Simulation summary

[harmonic transition-state theory on r2SCAN+rVV10//rev-vdW-DF2] the reaction Ni(CH3CH(CH2)CH3)(tmeda)Cl* → Ni(CH3C(CH2)CH3)(tmeda)Cl* + H* on Al-terminated Ni2Al3(10-11), tmeda: tetramethylethylenediamine (remark: the same calculation in rev-vdW-DF2 missed its lab check on barriers; may include the slab's own magnetism; a pose with a barely broken bond is lower; further bonds break past the saddle): log10 of the backward rate constant in s⁻¹ (300 °C, per site at unit coverages) = 4.6
[binary-encounter-Bethe (BEB) theory on G0W0 levels//ωB97X-D3(BJ)] gaseous YH(OiPr)2, name: hydridodiisopropoxoyttrium (remark: not checked against measurements): electron-impact ionization rate coefficient (Maxwellian electrons, kT = 2 eV) = 7.9e-16 m³/s, electron-impact ionization rate coefficient (Maxwellian electrons, kT = 3 eV) = 6e-15 m³/s, electron-impact ionization rate coefficient (Maxwellian electrons, kT = 5 eV) = 3.7e-14 m³/s, electron-impact ionization rate coefficient (Maxwellian electrons, kT = 10 eV) = 1.9e-13 m³/s
[r²SCAN] zircon-type ZrSiO4, (H_i + Al_Si) complex, net charge 0 e (remark: such values missed their lab check): initial-state O 1s binding-energy shift from the perfect crystal (one atom 2.9 Å from the defect's centre) = 0.03 eV, initial-state Si 2p binding-energy shift from the perfect crystal (one atom 2.9 Å from the defect's centre) = 0.08 eV, initial-state O 1s binding-energy shift from the perfect crystal (one atom 3.4 Å from the defect's centre, the lower in value of 2 sorts there) = -0.04 eV, initial-state O 1s binding-energy shift from the perfect crystal (one atom 3.4 Å from the defect's centre, the higher in value of 2 sorts there) = 0.06 eV, initial-state O 1s binding-energy shift from the perfect crystal (one atom 4.9 Å from the defect's centre) = 0.23 eV
[GGA-PBEsol] polar o-Hf0.25Zr0.75O2 with 3.12% of the cations replaced by Ca and 1.56% of the O sites left vacant as compensation, stress-free, one Zr24Hf7CaO63 SQS, homogeneous ferroelectric reversal, oxygen shifting across the cation planes via the Pbcm phase (remark: not checked against measurements): switching barrier = 142.4 meV per formula unit, energy of the reversed state relative to the start, with the dopants left in place = 0.1 meV per formula unit, spontaneous polarization (half the charge switched along c) = 65.4 μC/cm²
[r2SCAN ΔSCF on HSE06 geometries] SiO2/GaN(1-100) stack, Ga atom (bonded to 1 O at 1.84 Å and 2 N at 1.85 Å; 2.0 Å from the defect's centre; 1.1 Å into the GaN from the interface) at an N vacancy (charge +3; 0.6 Å into the GaN from the interface) in a stack (remark: atoms' shifts narrowly missed their lab check; one small model of the interface; includes a wider rearrangement of the stack; atoms move off their sites; not converged with the cell's size): core-level Ga 2p binding-energy shift (relative to the mean line inside the GaN without the defect) = 2.06 eV
[r2SCAN+rVV10] (2×1)-reconstructed Si(100) carrying one F on every dimer atom, etch step (*Si)GeF3 → *SiF + GeF2(g) (GeF2 leaving; once the site has reacted with 2 F2; Ge in place of the reacting Si atom), 1.18 nm² surface cell (remark: this method missed its lab check on barriers): activation barrier = 1.17 eV
[r2SCAN molecular dynamics] InGaZnO4 (indium gallium zinc oxide), primary O recoil, layered Ga/Zn-ordered structure (b < a < c), PKA bonded to 2 Ga and 2 Zn, 182-atom supercell, 0 K, recoil about 3° off a bond axis, directed away from that neighbour, 62° from aiming at any bonded neighbour, 102° from the c axis, passing 1.0 Å from the O atom 4.2 Å ahead: farthest excursion of the struck atom (after a recoil of 11.9 eV) = 2.70 Å, farthest excursion of the struck atom (after a recoil of 14.3 eV) = 3.04 Å, farthest excursion of the struck atom (after a recoil of 17.2 eV) = 4.27 Å
[r²SCAN] Ru1 Ti1 (space group Pm-3m, cubic), bound O–vacancy pair, with the vacancy on the Ru site,, O with 1 Ru and 4 Ti neighbors, incl. Ru vacancy formation, μ_O from H2O with H2 as product, μ_Ru from pure Ru (remark: not checked against measurements): solution energy (without zero-point energy) = 1.25 eV, solution energy (with zero-point energy) = 1.03 eV
[DD-PBE0 on HSE06 geometries] monoclinic zirconium(IV) oxide (space group P2_1/c, monoclinic), (V_O + Sc_Zr) complex, charge 0, spin 1/2, on the O site with 3 Zr at a mean 2.09 Å, about C1 symmetry, nucleus: O with 4 Zr at 2.16 to 2.28 Å, 2.21 Å from the atom with the most spin: isotropic ¹⁷O hyperfine coupling a = -5.25 MHz, axial ¹⁷O hyperfine coupling b (A∥ = a + 2b) = -1.27 MHz, quadrupole coupling eQVzz/h of ¹⁷O = -0.55 MHz, net spin on the atom (in its Voronoi cell) = 0.009 electrons
[LAK on r2SCAN geometries] amorphous 1:1:2 indium-gallium-zinc oxide, O atom (bonded to 1 In, 1 Ga and 2 Zn; 2.50 Å from the defect) at an O vacancy holding two H (charge 0; as two H on metals; the missing O was bonded to 1 In, 1 Ga and 2 Zn; nearest metals In at 2.1 Å, Zn at 2.1 Å, Zn at 2.1 Å, Ga at 2.5 Å and Zn at 3.4 Å) (remark: such values missed their lab check; a learned potential made the glass): quadrupole coupling C_Q of ¹⁷O = -2.74 MHz
[HSE06 on r2SCAN geometries] amorphous 1:3:2 indium-gallium-zinc oxide, O atom (bonded to 1 In, 1 Ga and 2 Zn; 3.18 Å from the defect) at an O vacancy (charge +2; the missing O was bonded to 1 In and 2 Ga; nearest metals Ga at 2.4 Å, In at 2.5 Å, Ga at 2.5 Å, Zn at 2.9 Å and Zn at 3.3 Å) (remark: such values missed their lab check; a learned potential made the glass): quadrupole coupling C_Q of ¹⁷O = 2.33 MHz
[harmonic transition-state theory on RPBE//rev-vdW-DF2] reaction Mo(CH2CHCH2)Cp(CO)2* + O* → Mo(CH2CHCH2)(CO)2* + cyclo[CH(O)CHCHCHCH]* on Mo(110) precovered with 9.1 O per nm², surface cell area 1.75 nm² (remark: the layer rearranges into a higher form than its reference, and a lower one may exist; the barrier may be too low, as DFT didn't follow the whole path; only an estimate, as no saddle converged; may be too fast, as any rise to the separated fragments isn't counted): log10 of the forward rate constant in s⁻¹ (200 °C, per site at unit coverages) = -25.0, log10 of the forward rate constant in s⁻¹ (300 °C, per site at unit coverages) = -18.1, log10 of the forward rate constant in s⁻¹ (400 °C, per site at unit coverages) = -13.3
[DD-RSH-CAM] zinc blende ZnS, B replacing Zn (remark: this method missed its lab check): highest stable charge = 1 e, lowest stable charge = -1 e
[rev-vdW-DF2] the reaction SiHCl3* → SiHCl2* + Cl* on Si-terminated tetragonal MoSi2(112) precovered with 12.1 O per nm², 1.24 nm² cell (remark: the layer has a lower arrangement that the search missed; the surface itself rearranges; may include a further rebuilding of the surface; the barrier may be too low, as DFT didn't follow the whole path): Si-Cl distance in the transition state (breaking bond) = 2.73 Å, magnitude of the transition state's imaginary frequency (rigid slab) = 58 cm-1, net Bader charge on the adsorbate in the transition state = -0.50 e, zero-point correction to the forward barrier = -0.06 eV
[r²SCAN] ZrC (zirconium(IV) carbide) (space group Fm-3m, cubic), tensile loading in the [110] direction, uniaxial stress state (remark: past the first instability in r2SCAN): distance between the Zr-C neighbours that the load stretches most (at 15% tensile strain) = 2.517 Å, distance between the Zr-C neighbours that the load stretches most (at 17.5% tensile strain) = 2.547 Å, distance between the Zr-C neighbours that the load stretches most (at 20% tensile strain) = 2.578 Å, distance between the Zr-C neighbours that the load stretches most (at 22.5% tensile strain) = 2.609 Å, distance between the Zr-C neighbours that the load stretches most (at 25% tensile strain) = 2.641 Å, distance between the Zr-C neighbours that the load stretches most (at 27.5% tensile strain) = 2.672 Å
[rev-vdW-DF2] H in place of one Al atom 2.4 Å below the Al(111) surface, H sits at the side of the vacancy, whose formation is included (remark: this method missed its lab check on pure metals): substitution energy (H taken from gaseous ½ H2, Al returned to solid Al) = 0.95 eV, segregation energy (from the like site 4.7 Å deep, negative if this site is favored) = 0.05 eV
[PBEsol at r2SCAN's lattice] beta-gallium sesquioxide, (Si_Ga + In_Ga) complex, q = +1, at one 6-coordinate Ga site and one 4-coordinate Ga site, point group C1: mean distance from Si to 4 O neighbours (for the defect's Si) = 1.657 Å
[LAK on r2SCAN geometries] a-GaZnO (Ga:Zn = 1:1), Ga atom (bonded to 5 O; 2.62 Å from the defect) at interstitial H (charge +1; as a hydroxyl; nearest metals Zn at 2.3 Å, Ga at 2.3 Å, Zn at 2.4 Å, Ga at 2.6 Å and Ga at 2.6 Å) (remark: such values missed their lab check; a learned potential made the glass): quadrupole coupling C_Q of ⁷¹Ga = 20.7 MHz
[r2SCAN+rVV10] AlN(10-10) slab with a single H adsorbed on every top-layer N and a single NH2 on every top-layer Al, band of the rock of CH3 bonded to N (mixed with the rock of CH3 bonded to C; the lower in wavenumber of 2 such; 4 modes per cell) at the reacting site after the step N-H* + Hf(NEtMe)4 → N-Hf(NEtMe)3* + HNEtMe, cell area 0.9 nm² (remark: noisy force constants; the product may have lower forms): share of the named motion in the band = 65 %
[HSE06 on r2SCAN geometries] a-GaZnO (Ga:Zn = 2:1), O atom (bonded to 1 Ga and 2 Zn; 3.19 Å from the defect) at an O vacancy holding one H (charge -1; as H on metal; the missing O was bonded to 2 Ga and 1 Zn; nearest metals Ga at 1.8 Å, Ga at 1.9 Å, Ga at 3.1 Å, Ga at 3.1 Å and Zn at 3.3 Å) (remark: such values missed their lab check; a learned potential made the glass; metals trap two of the electrons; the sign means little, as η is near 1): quadrupole coupling C_Q of ¹⁷O = 4.08 MHz
[r²SCAN] amorphous 2:1:3 indium-gallium-zinc oxide, O atom (bonded to 2 In and 2 Zn; 3.43 Å from the defect) at interstitial H (charge -1; as a hydroxyl; nearest metals Zn at 2.5 Å, Zn at 2.6 Å, Zn at 2.6 Å, Ga at 2.7 Å and In at 2.7 Å) (remark: not checked against measurements; a learned potential made the glass; it may ionize in a larger cell; metals trap two of the electrons, and in HSE06 such forms are almost never as stable as charge +1; without the cell's charged background, about 0.2 eV higher per unit of positive charge; with the core hole its sign may differ): initial-state O 1s binding-energy shift (relative to its element's mean in the defect-free film) = 0.28 eV, initial-state O 1s binding-energy shift (relative to the same atom without the defect) = 0.12 eV
[ωB97X-D3(BJ)] gaseous Zr(NHMe)(NMe2)3, name: tris(dimethylamido)(methylamido)zirconium: shortest Zr-N distance (center to ligand) = 2.039 Å, longest Zr-N distance (center to ligand) = 2.057 Å, smallest N-Zr-N angle = 108 degrees, largest N-Zr-N angle = 111 degrees
[PBEsol at r2SCAN's lattice] GaN (gallium mononitride), (F_i + B_Ga) complex, charge state -1, C_3v symmetry: bond length B-F (at the defect) = 1.375 Å
[r²SCAN] MgO(100) slab, bare before O was replaced by 2 F at 8.5 per nm², recoil ejection of MgF4 from the surface, kick along the outward normal to the group MgF4 as a whole with ligands that it shared with its neighbours, which has 1 Mg-O and 6 F-Mg bonds to the surface and whose Mg is outermost, 1.41 nm² cell at 0 K: mean Bader charge of the O bonded to it (before the kick) = -1.65 e
[HISS] oxygen interstitial close to the amorphous SiO2/amorphous InGaZnO4 interface, 4.7 Å into the amorphous InGaZnO4 from interface 1, bonded to 1 In + 1 O + 1 Zn at charge +2, bonded to 1 Ga + 1 In + 1 Zn at charge -2, Fermi level at the VBM of amorphous InGaZnO4, against O2 molecules (remark: one site in one model; not checked against measurements): formation energy (charge 0) = 0.98 eV
[ωB97X-D3(BJ)] reactant complex of the gas-phase ligand exchange MoCp2Cl2 + AlH3 → MoHCpCl2 + AlH2Cp, spin singlet: Al-C distance (bond that the reaction forms) = 3.51 Å, Al-C Mayer bond order (bond that the reaction forms) = 0.00
[r2SCAN+rVV10] 3.3 HCl nm⁻² on initially bare hexagonal La2O3(0001), removal of one surface atom as H2O(g), 1.20 nm² surface cell (remark: not checked against measurements; a rebuilt layer, which a real surface needn't reach; an upper bound): removal energy (at the easiest site found, with any ligands taken from the surface) = 1.41 eV
[HISS] baddeleyite-type hafnium(IV) oxide, (Lu_Hf + Lu_Hf) complex, total magnetic moment 0 μB for q = 0 and 1 μB for q = -1, metastable configuration at q = -1 (remark: one charge is never the lowest (negative U); from an extrapolated curve; such values missed their lab check): relaxation energy (charge 0, from the geometry of charge -1) = 3.69 eV
[ωB97M-V//ωB97X-D3(BJ)] pre-reactive complex of the abstraction WOF4 + SiCl3 → WOF3 + SiCl3F in the gas phase, multiplicity = 2 (remark: not checked against measurements; strong spin-orbit coupling is left out): enthalpy at 298 K relative to the separated reactants = -24.4 kJ/mol
[rev-vdW-DF2] NH2NH(ads) on F-precovered Ir(211) with an F areal density of 12.8 × 10^14 cm⁻², surface cell area 1.09 nm²: shortest bond from adsorbate N to surface Ir = 1.96 Å, longest N-H bond length within the adsorbate = 1.08 Å, N-N bond length within the adsorbate = 1.26 Å
[r2SCAN+rVV10] amorphous SiO2 with a surface OH density of 4.1 nm⁻², band of the N-C stretch of CH2 bonded to C and N (mixed with the C-C stretch of CH3 bonded to C; 2 modes per cell) at the reacting site after the step O-H* + Hf(NEtMe)4 → O-Hf(NEtMe)3* + HNEtMe, cell area 1.5 nm² (remark: such values missed their lab check in r2SCAN+rVV10; one small patch, and a learned potential made the glass; the product may have lower forms): harmonic wavenumber (intensity-weighted mean) = 884 cm-1, harmonic wavenumber with D in place of H = 737 cm-1
[r2SCAN+rVV10//rev-vdW-DF2] the reaction Rh(CH2CHCHCH2)(Cp)* → Rh(Cp)* + CH2CHCHCH2* on Rh(100) (remark: the same calculation in rev-vdW-DF2 missed its lab check; an adsorbate's ring lies on the surface, and has nearly left its metal; it probably has a faster way to split): activation barrier from the adsorbed reactant = 0.67 eV